Pd5BaP3 [Cmcm, No. 63]
functional: r2SCAN
imaginary part of the interband dielectric function at 0.5 eV: 53
imaginary part of the interband dielectric function at 0.75 eV: 33
imaginary part of the interband dielectric function at 1 eV: 33
imaginary part of the interband dielectric function at 1.25 eV: 29
imaginary part of the interband dielectric function at 1.5 eV: 21
imaginary part of the interband dielectric function at 2 eV: 17

InPt2Ho [P63/mmc, No. 194]
functional: r2SCAN
imaginary part of the interband dielectric function at 0.5 eV: 92
imaginary part of the interband dielectric function at 0.75 eV: 49
imaginary part of the interband dielectric function at 1 eV: 29
imaginary part of the interband dielectric function at 1.25 eV: 20
imaginary part of the interband dielectric function at 1.5 eV: 17
imaginary part of the interband dielectric function at 2 eV: 13

Zr3PdC [Cmcm]
functional: r2SCAN
imaginary part of the interband dielectric function at 3 eV: 9.2
imaginary part of the interband dielectric function at 5 eV: 11

NiCa2C2 [C2/c, No. 15]
functional: r2SCAN
imaginary part of the interband dielectric function at 3 eV: 5.7
imaginary part of the interband dielectric function at 5 eV: 4.1

Sn4Ag2La3 [C2/m, No. 12]
functional: r2SCAN
imaginary part of the interband dielectric function at 0.5 eV: 27
imaginary part of the interband dielectric function at 0.75 eV: 21
imaginary part of the interband dielectric function at 1 eV: 27
imaginary part of the interband dielectric function at 1.25 eV: 22
imaginary part of the interband dielectric function at 1.5 eV: 23
imaginary part of the interband dielectric function at 2 eV: 19

ScHfZnGa [P4mm]
functional: r2SCAN
imaginary part of the interband dielectric function at 3 eV: 14
imaginary part of the interband dielectric function at 5 eV: 6.2

La2Pd6Ge [C2/m]
functional: r2SCAN
imaginary part of the interband dielectric function at 0.5 eV: 43
imaginary part of the interband dielectric function at 0.75 eV: 32
imaginary part of the interband dielectric function at 1 eV: 21
imaginary part of the interband dielectric function at 1.25 eV: 22
imaginary part of the interband dielectric function at 1.5 eV: 24
imaginary part of the interband dielectric function at 2 eV: 16

BiAu3 [R-3m, No. 166]
functional: r2SCAN
imaginary part of the interband dielectric function at 0.5 eV: 64
imaginary part of the interband dielectric function at 0.75 eV: 45
imaginary part of the interband dielectric function at 1 eV: 34
imaginary part of the interband dielectric function at 1.25 eV: 38
imaginary part of the interband dielectric function at 1.5 eV: 35
imaginary part of the interband dielectric function at 2 eV: 29

In2LaSr [Pmmm, No. 47]
functional: r2SCAN
imaginary part of the interband dielectric function at 3 eV: 7.7
imaginary part of the interband dielectric function at 5 eV: 5.2

BiAgCa [P63/mmc, No. 194]
functional: r²SCAN+rVV10
imaginary part of the interband dielectric function at 3 eV: 14
imaginary part of the interband dielectric function at 5 eV: 5.1

Rh5ScCa2Ge2 [P4/mbm, No. 127]
functional: r2SCAN
imaginary part of the interband dielectric function at 3 eV: 8.5
imaginary part of the interband dielectric function at 5 eV: 8.5

AlPt8 [I4/mmm, No. 139]
functional: r2SCAN
imaginary part of the interband dielectric function at 3 eV: 12
imaginary part of the interband dielectric function at 5 eV: 5.4